{"compound": "Y3Al3Si2", "space_group": "Cmcm", "method": "r²SCAN", "mean Bader charge (Y) [e]": 1.53, "mean Bader charge (Si) [e]": -2.58}